Calculated properties

LDA gives In8Co in P31m, trigonal a density of states within about 0.4 eV of the Fermi level of 0.528 states/eV per atom. HSE06 predicts that Se substituting for I (site 1 of 2) in RbKSr2I6 in R3 (1 in 18) has a lattice constant a of 8.747 Å, a lattice constant c of 22.46 Å, a mean distance from the doped site to its 4 nearest neighbours of 3.425 Å and a change in volume per atom of -0.658 %. r2SCAN predicts that a V(Mg)^0 center in Pd4Hf3Mg in P4/mmm, tetragonal (32 atoms per supercell) has a density of states within about 0.4 eV of the Fermi level of 0.710 states/eV per atom. HSE06 gives a (10-10)-oriented film of VRbBr3 (ca. 13 Å thick) a net magnetic moment of 0.6 μB/atom. r2SCAN predicts that Mg substituting for Li in Li2CaZrAs4 in P4mm (25% Mg) has a lattice constant a of 3.862 Å, a lattice constant c of 10.44 Å, a mean distance from the doped site to its 8 nearest neighbours of 2.669 Å and a change in volume per atom of 2.016 %. PBEsol gives the V2Se3(010) surface in P-1, triclinic (13.2 Å thick film) (remark: not the ground state) a density of states within about 0.2 eV of the Fermi level of 0.600 states/eV per atom, a spin polarisation near the Fermi level of 27.21 % and a largest spin moment on one atom of 1.628 μB. PET-OMat-S (machine-learned potential) predicts that a V(Ga)^0 center in ordered MgIn0.8Ga0.2 in P4/mmm, tetragonal (40 atoms per supercell, pure elements as reference) (remark: doubtful: it relaxed to a cell whose proportions differ from the given one's by over 8%) has a formation energy of 0.5 eV. r2SCAN predicts that the Rh2CaB2(010) surface in Fddd, orthorhombic (6.9 Å thick film) has a work function of 4.1 eV. PBEsol predicts that SbNO in Cc, monoclinic has a bulk modulus of 19 GPa. In the lab, CdS (hexagonal (greenockite)) shows a band gap of 2.42 eV (direct). N12-SX predicts that CdS in R3m, rhombohedral has a calculated band gap of 2.3 eV. HSE06 gives the KTe(11-20) surface in P63/mmc, hexagonal (13.9 Å thick film) an ionization energy of 4.3 eV. PBEsol gives the Ga2ZnAu2(0001) surface in P-3m1, trigonal (10.5 Å thick film) (remark: doubtful: the k-mesh, or the interpolation on it, may be too coarse) a work function of 4.6 eV. PBEsol gives the Nb3Ti2N5(001) surface in C2/m, monoclinic (4.8 Å thick film) a work function of 3.5 eV. EAM (force field) predicts that Ta5Ti2 in I4/mmm, tetragonal has a bulk modulus of 158 GPa. r²SCAN+D3(BJ) predicts that a Ti(Sb) center in a sheet of SbBO3 (1 of 6 replaced) (remark: doubtful) has an electron affinity of 2.6 eV. PET-OMat-S (machine-learned potential) gives InZn2Sc3 in P4/mmm, tetragonal (remark: without LO-TO splitting) a highest zone-center phonon frequency of 206 cm-1. HSE06 predicts that Cu2WSe4 in P-42m has a calculated band gap of 1.7 eV. MACE-MPA-0 (machine-learned potential) gives ordered ScCo2Mg0.5Zn0.5 in Amm2, orthorhombic a shear modulus (Hill average) of 50.61 GPa, a Young's modulus (Hill average) of 133.1 GPa, a highest zone-centre vibration of the computed cell of 330.0 cm⁻¹, an energy of mixing from ScCo2Zn and ScCo2Mg in the Cmcm structure of 11.39 meV/atom, a Poisson's ratio (Hill average) of 0.315 and a longitudinal speed of sound in a polycrystal of 5.508 km/s. r2SCAN gives a Bi(Ge) center in γ-Mg2GeO4 (1 of 8 replaced) a net spin moment of the cell of 1 μB and a largest spin moment on one atom of 0.181 μB. r²SCAN+D3(BJ) predicts that an As(Ag) center in alpha′-InAg3 in Pm-3m, cubic (1 of 24 replaced) (remark: doubtful) has a substitution energy of 0.6 eV. PBEsol gives the SnCuAuAg(010) surface in P21/m, monoclinic (9.0 Å thick film) a surface energy of 0.9 J/m2. vdW-DF-cx gives a V(S)^0 center (site 3 of 10) in Sn2ZrHf2S10 in Cm, monoclinic (30 atoms per supercell, pure elements as reference) (remark: doubtful: it includes the strain energy of another functional's geometry) a formation energy of 2.5 eV. HISS predicts that SnPt3SeS7 in Cm, monoclinic has a calculated widest gap near the Fermi level of 1.690 eV and a calculated gap between filled and empty levels of 1.690 eV. r2SCAN gives the (101) surface of V3Mo2Pd in P4/mmm (8.7 Å film) a mean distance to the nearest neighbour of 2.543 Å, a distance between the film's outermost nuclei of 7.568 Å and a shortest distance between two atoms of 2.370 Å. HSE06 predicts that Te substituting for Ga in chalcopyrite AgGaSe2 in I-42d (10% Te) has a lattice constant a of 6.023 Å, a lattice constant c of 11.30 Å, a mean distance from the doped site to its 4 nearest neighbours of 2.801 Å and a change in volume per atom of 1.980 %. rev-vdW-DF2 predicts that the Sn2Al2Sr3(100) surface in Immm, orthorhombic (8.9 Å thick film) has a density of states within about 0.2 eV of the Fermi level of 0.722 states/eV per atom. MS1 gives the GaCaLiN2(010) surface in P21/c, monoclinic (13.8 Å thick film) (remark: doubtful: it includes the strain energy of another functional's geometry) a surface energy of 1.3 J/m2. SOGGA predicts that the (010) surface of Ca2Zn3Al in Cm (8.9 Å film) has a work function of 3.5 eV. PET-OMAD-S (machine-learned potential) gives a V(S)^0 center in ordered Cd0.75Zn0.25S0.25Se0.75 in Pm, monoclinic (32 atoms per supercell, pure elements as reference) a formation energy of 2.7 eV. r²SCAN+D3(BJ) predicts that an ultrathin sheet of ThCaBr6 in Pmma, orthorhombic (1 monolayer) (remark: doubtful: a label or description may not fit the structure that was computed) has a mean distance to the nearest neighbour of 2.970 Å and a height between the outermost atoms of 10.12 Å. r²SCAN+SOC gives BiZrHf in Pnma, orthorhombic a density of states within about 0.4 eV of the Fermi level of 0.705 states/eV per atom. PBEsol+DMFT gives CoFeB in Ima2, orthorhombic a largest lasting moment of a d shell in the paramagnet of 1.317 μB, a largest instantaneous moment of a d shell of 2.105 μB and a mass enhancement of the quasiparticles of 2.382.